Task: estimate the HSE06 on r²SCAN geometries result for a Zn atom (bonded to 3 O; to 4 O without the defect; 2.11 Å from the defect) at an O vacancy (charge 0; the missing O was bonded to 1 In and 3 Zn; nearest metals Zn at 1.3 Å, Zn at 1.5 Å, Zn at 2.1 Å, In at 2.6 Å and In at 3.4 Å) in amorphous InZnO_x (In/Zn = 1/5) (remark: such values missed their lab check; a learned potential made the glass; includes a lasting rearrangement of the glass).
Answer: electric quadrupole interaction constant C_Q(⁶⁷Zn) 35.1 MHz

Task: estimate the HSE06 on r²SCAN geometries result for a Zn atom (bonded to 4 O; 2.98 Å from the defect) at an O vacancy holding two H (charge +2; as one H on metal and a hydroxyl; the missing O was bonded to 2 Ga and 1 Zn; nearest metals Ga at 1.7 Å, Zn at 2.0 Å, Ga at 2.9 Å, Zn at 3.0 Å and Ga at 3.3 Å) in amorphous Ga-Zn oxide (Ga:Zn = 1:5) (remark: such values missed their lab check; a learned potential made the glass).
Answer: electric quadrupole interaction constant C_Q(⁶⁷Zn) 47.0 MHz

Q: What does r2SCAN meta-GGA give for a Zn atom (bonded to 3 O and 1 H; to 4 O without the defect; 1.94 Å from the defect) at an O vacancy holding one H (charge +1; as H on metal; the missing O was bonded to 1 Ga and 3 Zn; nearest metals Ga at 1.8 Å, Zn at 2.0 Å, Zn at 2.3 Å, Zn at 3.1 Å and Ga at 3.4 Å) in amorphous GaZnO_x (Ga/Zn = 1/2) (remark: such values missed their lab check; a learned potential made the glass; includes a lasting rearrangement of the glass)?
A: The electric quadrupole interaction constant C_Q(⁶⁷Zn) is 38.2 MHz and the quadrupolar asymmetry parameter ηQ is 0.54.

Q: What does r2SCAN meta-GGA give for a Zn atom (bonded to 5 O and 1 H; to 5 O without the defect; 2.13 Å from the defect) at interstitial H (charge -1; as H on metal; nearest metals Zn at 1.7 Å, Zn at 1.7 Å, Zn at 2.1 Å, In at 3.4 Å and Zn at 3.5 Å) in amorphous InZnO_x (In/Zn = 1/1) (remark: such values missed their lab check; a learned potential made the glass; usually not the lowest form at this charge; includes a lasting rearrangement of the glass)?
A: The electric quadrupole interaction constant C_Q(⁶⁷Zn) is 27.5 MHz and the quadrupolar asymmetry parameter ηQ is 0.40.

Q: What does HSE06 on r²SCAN geometries give for a Zn atom (bonded to 4 O; 3.68 Å from the defect) at an O vacancy (charge +2; the missing O was bonded to 2 Ga and 2 Zn; nearest metals Ga at 1.7 Å, Zn at 2.1 Å, Ga at 2.5 Å, Zn at 2.7 Å and Ga at 3.1 Å) in low-density non-crystalline InGaZnO4 (mass density 4.75 g/cm³) (remark: such values missed their lab check; a learned potential made the glass; includes a lasting rearrangement of the glass; the sign means little, as η is near 1)?
A: The electric quadrupole interaction constant C_Q(⁶⁷Zn) is 15.9 MHz.

Task: estimate the HSE06 on r²SCAN geometries result for a Zn atom (neighbours O at 1.94, 2.02, 2.03, 2.06 and 2.29 Å; nearest metal Zn at 2.97 Å; 2.92 Å from the defect) at interstitial H (charge +1; as a hydroxyl; nearest metals Zn at 2.3 Å, Zn at 2.5 Å, In at 2.7 Å, In at 2.7 Å and In at 2.7 Å) in amorphous InZnO_x (In/Zn = 1/2) (remark: such values missed their lab check; a learned potential made the glass; the sign means little, as η is near 1).
Answer: electric quadrupole interaction constant C_Q(⁶⁷Zn) -12.9 MHz and quadrupolar asymmetry parameter ηQ 0.97

Q: What does LAK on r²SCAN geometries give for a Zn atom (bonded to 4 O; 3.63 Å from the defect) at an O vacancy (charge +2; the missing O was bonded to 2 Ga and 1 Zn; nearest metals Ga at 1.9 Å, Zn at 2.0 Å, Ga at 2.7 Å, Ga at 3.3 Å and Zn at 3.4 Å) in amorphous GaZnO_x (Ga/Zn = 1/1) (remark: such values missed their lab check; a learned potential made the glass)?
A: The electric quadrupole interaction constant C_Q(⁶⁷Zn) is -21.4 MHz.

Task: estimate the r2SCAN meta-GGA result for a Zn atom (bonded to 3 O; to 4 O without the defect; 2.78 Å from the defect) at an O vacancy (charge 0; the missing O was bonded to 1 In and 3 Zn; nearest metals Zn at 1.8 Å, Zn at 1.9 Å, In at 2.2 Å, Zn at 2.8 Å and Zn at 3.4 Å) in amorphous InZnO_x (In/Zn = 1/3) (remark: such values missed their lab check; a learned potential made the glass).
Answer: electric quadrupole interaction constant C_Q(⁶⁷Zn) 53.6 MHz and quadrupolar asymmetry parameter ηQ 0.49

Q: What does HSE06 on r²SCAN geometries give for a Zn atom (bonded to 4 O; 2.37 Å from the defect) at interstitial H (charge -1; as H on metal; nearest metals Zn at 1.6 Å, Zn at 2.4 Å, In at 2.7 Å, In at 3.3 Å and In at 3.4 Å) in amorphous InZnO_x (In/Zn = 2/1) (remark: such values missed their lab check; a learned potential made the glass; usually not the lowest form at this charge; the sign means little, as η is near 1)?
A: The electric quadrupole interaction constant C_Q(⁶⁷Zn) is 38.3 MHz.

Q: What does HSE06 on r²SCAN geometries give for a Zn atom (bonded to 4 O; 3.26 Å from the defect) at interstitial H (charge -1; as H on metal; nearest metals Zn at 1.7 Å, Zn at 1.7 Å, Zn at 3.1 Å, Zn at 3.1 Å and Zn at 3.3 Å) in amorphous In-Ga-Zn-O (In:Ga:Zn = 1:3:6) (remark: such values missed their lab check; a learned potential made the glass; usually not the lowest form at this charge)?
A: The electric quadrupole interaction constant C_Q(⁶⁷Zn) is 17.3 MHz.

Q: What does HSE06 on r²SCAN geometries give for a Zn atom (bonded to 4 O; 3.17 Å from the defect) at an O vacancy with two H 3.4 and 5.8 Å away (charge +2; as one H on metal and a hydroxyl; the missing O was bonded to 2 Ga and 1 Zn; the metals nearest to the vacant site are Ga at 1.7 Å, Ga at 2.0 Å, Zn at 2.2 Å, Ga at 3.3 Å and Zn at 3.4 Å) in amorphous GaZnO_x (Ga/Zn = 2/1) (remark: such values missed their lab check; a learned potential made the glass; includes a lasting rearrangement of the glass; the sign means little, as η is near 1)?
A: The electric quadrupole interaction constant C_Q(⁶⁷Zn) is -31.2 MHz.